First-principles data

Within r2SCAN+U, monoclinic barium titanium fluoride BaTiF$_5$ in #15 is found to have a hole mass parallel to the c-axis of 41 m_0.
monoclinic rubidium potassium rhodium oxide Rb$_2$K$_2$RhO$_4$ in #12 was studied in DFT-r2SCAN, where its cell volume per atom equals 20.0 Å^3/atom.
orthorhombic intermetallic Hf$_2$Zn$_3$Ga in #25 was studied in DFT-r2SCAN, where its absorptive part of the interband relative permittivity at 3 eV equals 12 and its absorptive part of the interband relative permittivity at 5 eV equals 13.
Within r2SCAN+rVV10, Ca3LaTe4 in Cmmm is found to have a cell volume per atom of 32.3 Å^3/atom.
Within DFT-r2SCAN, HfIn3 in I4/mmm is found to have a CIE 1976 lightness of 84, an a* value of -1, a CIELAB b* of 0.00 and a CIE 1976 a,b chroma of 1.
FrZnF4 in I4/mcm was studied in r2SCAN shifted to the HSE06 gap, where its calculated absorption onset relative to the band gap equals 0.05 eV, its direct absorption onset at α = 10 μm⁻¹ equals 2.03 eV, its α$_{dir}$(589 nm) equals 51 per μm and its ideal PCE at 0.5 μm absorber thickness (direct transitions only) equals 23.6 %.
orthorhombic intermetallic FeCo$_2$Sn$_3$ in #51 was studied in DFT-r2SCAN, where its second-order elastic constant C$_{11}$ equals 194 GPa, its second-order elastic constant C$_{12}$ equals 39.2 GPa, its second-order elastic constant C$_{13}$ equals 87.8 GPa, its second-order elastic constant C$_{22}$ equals 191 GPa, its second-order elastic constant C$_{23}$ equals 45.4 GPa and its second-order elastic constant C$_{33}$ equals 191 GPa.
monoclinic CeBaBS$_4$ in #11 was studied in DFT-r2SCAN, where its cell volume per atom equals 22.9 Å^3/atom.
tetragonal In$_2$Ba$_4$Te$_2$S$_5$ in #127 was studied in r2SCAN+rVV10, where its Ba 5p electron count per atom (filled states) equals 6.0, its occupied Ba 5p band center relative to the valence band maximum equals -12.24 eV, its In 5s electron count per atom (filled states) equals 1.0, its occupied In 5s band center relative to the valence band maximum equals -6.02 eV, its In 5p electron count per atom (filled states) equals 1.7 and its Te 5s electron count per atom (filled states) equals 1.8.
Within r2SCAN+rVV10, triclinic C$_{22}$H$_{28}$N$_6$O$_8$Zn in #2 is found to have a compression modulus of 24 GPa.
Within DFT-r2SCAN, Cr3MnNi12 in P4/mmm is found to have a ρλ figure of merit along the worst transport axis of 15.4 ×10⁻¹⁶ Ω m² and a spin polarisation of the current of 19 %.
Within DFT-r2SCAN, tetragonal strontium platinum silicide SrPt$_4$Si$_4$ in #97 is found to have a CIE 1976 lightness of 70, an a* value of 0.00, a CIELAB b* of -9 and a CIE 1976 a,b chroma of 9.
Within DFT-r2SCAN, orthorhombic lanthanum platinum oxide La$_3$PtO$_7$ in #63 is found to have a shortest Pt–O bond length of 1.99 Å and a shortest La–O bond length of 2.33 Å.
Within DFT-r2SCAN, monoclinic ordered Y$_3$PTe$_{0.5}$Se$_{1.5}$ in #12 is found to have a shortest Y–P bond length of 2.74 Å, a shortest Y–Se bond length of 2.81 Å and a shortest Y–Te bond length of 3.03 Å.
C7H5I2O2Re in C2/m was studied in r2SCAN+rVV10, where its ΔE$_f$ equals -0.21 eV atom⁻¹.
Within r2SCAN+rVV10, hexagonal Sr$_3$Ba$_3$As$_2$P$_4$ in #189 is found to have an energy above the convex hull of 11 meV per atom, an E$_{coh}$ per atom of 4.01 eV atom⁻¹ and a crystal density of 4.18 g/cm³.